ZnRbP (P-6m2, #187), Te-for-P substitution, 1 in 12 by HSE06 => calculated largest gap near E<sub>F</sub> 1.420 eV, calculated E<sub>gap</sub> (HOMO-LUMO) 0.000 eV
MgSr<sub>2</sub>S<sub>3</sub> (P-3m1, #164), neutral vacancy on the S sublattice (next to 3 Mg and 3 Sr), 24-atom cell by HSE06 => calculated largest gap near E<sub>F</sub> 2.076 eV, calculated E<sub>gap</sub> (HOMO-LUMO) 0.824 eV